Q: What does PBE0@PBE give for cubic Na3SbSe4?
A: The calculated band gap is 2.52 eV.

Q: What does LDA give for the (001) surface plane of ZrVP (Pnma, no. 62) (11.7 Å thick film)?
A: The calculated band gap is 0.00 eV.